First-principles data

| Formula | Space group | Case | Theory | Remark | Result |
|---|---|---|---|---|---|
| OH-terminated amorphous HfO2 (6.7 OH nm⁻²) | - | reaction O-H* + Hf(NMe2)4 → O-Hf(NMe2)3* + HNMe2 (Hf(NMe2)4 = tetrakis(dimethylamido)hafnium) at a full inhibitor layer of acetylacetone (enol) (bound by Hacac + OH* → C5H7O2* + H2O; 3.3 per nm²), less one molecule per cell,, simulation cell cross-section 1.19 nm² | optB88-vdW//r2SCAN+rVV10 | not checked against measurements; a surface atom is drawn up, over an unknown barrier; one patch of a glass that a learned potential made | reaction energy from the separated reactants to the adsorbed products -0.73 eV; E(separated products) − E(separated reactants) -0.13 eV |
| zinc-blende GeSi | F-43m | Mg on Ge's site | HSE06 | - | highest stable defect charge state 0.00 e; lowest stable charge state q -2 e |
| the aqueous equilibrium [Ga(NH3)4(H2O)2]³⁺ + NH3 ⇌ [Ga(NH3)5(H2O)]³⁺ + H2O | - | - | ωB97M-V/SMD//B3LYP-D4 with no outer waters | this method missed its lab check; the method's mean absolute error on like measurements is 8.1 log units | log10 K_assoc at T = 25 °C 5.1; standard Gibbs free energy of reaction at 25 °C -29.2 kJ mol⁻¹ |
| unsupported ultrathin film of rutile-phase TiO2 (P42/mnm) consisting of 7 cation planes parallel to (001) | - | pristine surface | r2SCAN+rVV10 | not checked against measurements; the k-mesh can miss a band edge | ionisation energy (mean of both faces) 6.11 eV; electron affinity referenced to the mean vacuum level of the two surfaces 3.95 eV; computed Eg (counting any surface states) 2.17 eV |